DFT results

[r2SCAN ΔSCF on r2SCAN+rVV10 geometries] pristine (-111) facet of m-HfO2, surface Hf atom (bonded to 6 O, and to C of the adsorbate; 1.4 Å below the adsorbate-free surface's top heavy atom) beside intact adsorbed acetylacetone (enol), coverage 0.76 per nm² (remark: its lab check passed, but had no case like this; at best metastable, as a reacted form is lower; less sure for a transition metal in a compound): core-level Hf 4f7/2 binding-energy shift (relative to the substrate's own line) = 0.01 eV, initial-state part of the Hf 4f7/2 shift (relative to the substrate's own line) = 0.03 eV, final-state (screening) part of the Hf 4f7/2 shift (relative to the substrate's own line) = -0.02 eV
[HSE06 ΔSCF on r2SCAN+rVV10 geometries] (101)-oriented α-cristobalite SiO2 with a single-silanol surface concentration of 4.9 × 10¹⁴ cm⁻², Hf atom (in C12H14Hf; bonded to 10 C, and to O of the surface) of the adsorbed product of the step O-Hf(MeCp)2(OMe)* + H → O-Hf(MeCp)2* + MeOH (earlier: Hf(MeCp)2Me(OMe) binds at O-H and loses Me as CH4), coverage 0.61 per nm² (remark: not checked against measurements; the product may have lower forms; about the mean of a spin-split line; less sure for a transition metal in a compound): core-level Hf 4f7/2 binding-energy shift (relative to Hf bonded to O and 11 C in gaseous Hf(MeCp)2Me(OMe)) = -0.12 eV